At the r²SCAN level, tetragonal Sn2ZnRh2 (P4/mbm) shows an interband ε2 (0.5 eV) of 73, an interband ε2 (0.75 eV) of 33, an interband ε2 (1 eV) of 18, an interband ε2 (1.25 eV) of 21, an interband ε2 (1.5 eV) of 20 and an interband ε2 (2 eV) of 17.
At the r²SCAN level, tetragonal GaRu2Sc3 (P4/mmm) shows an interband ε2 (3 eV) of 14 and an interband ε2 (5 eV) of 12.
At the r²SCAN level, Ti4Mn3Cu (Pmmm) shows an interband ε2 (3 eV) of 15 and an interband ε2 (5 eV) of 9.4.
At the r²SCAN level, tetragonal BiPt9Sc2 (P4/mmm) shows an interband ε2 (0.5 eV) of 28, an interband ε2 (0.75 eV) of 41, an interband ε2 (1 eV) of 45, an interband ε2 (1.25 eV) of 38, an interband ε2 (1.5 eV) of 32 and an interband ε2 (2 eV) of 33.
According to r²SCAN, BaSi6 (Cmcm) has an interband ε2 (3 eV) of 30 and an interband ε2 (5 eV) of 11.
At the r²SCAN level, SrAu2Zn (R-3m) shows an interband ε2 (3 eV) of 4.0 and an interband ε2 (5 eV) of 4.6.
According to r²SCAN, Ca4Mg3Ga (P4/mmm) has an interband ε2 (0.5 eV) of 70, an interband ε2 (0.75 eV) of 19, an interband ε2 (1 eV) of 9.4, an interband ε2 (1.25 eV) of 8.5, an interband ε2 (1.5 eV) of 13 and an interband ε2 (2 eV) of 9.4.
At the r²SCAN level, hexagonal Ga3NiLa3Ge2 (P-62m) shows an interband ε2 (3 eV) of 18 and an interband ε2 (5 eV) of 6.5.